DFT results

PBEsol on rescaled r2SCAN geometries (VASP) gives Te_Al at the (111) intrinsic stacking fault in Al (aluminium) [Fm-3m] (remark: not checked against measurements) a segregation energy at the site closest to the fault plane (negative = bound) of -0.162 eV.